Q: What does hybrid DFT (HSE06) give for Ga4SbBi3 [R3m] (remark: doubtful: it includes the strain energy of another functional's geometry)?
A: The formation energy from the elements is -0.09 eV per atom.